Formula  System  Functional  Smallest niobium–chlorine internuclear separation (central atom to ligand) [angstrom]  Longest Nb(center)–Cl(ligand) distance [angstrom]  Distance between Nb and O [angstrom]  Narrowest Cl–Nb–Cl angle [degrees]  Largest Cl–Nb–Cl bond angle [degrees]  Smallest Cl–Nb–O bond angle [degrees]
gaseous NbCl4(OSiMe3)⁻  doublet, anion of: tetrachloro(trimethylsiloxo)niobium  ωB97X-D3(BJ)  2.353  2.439  1.851  88  174  92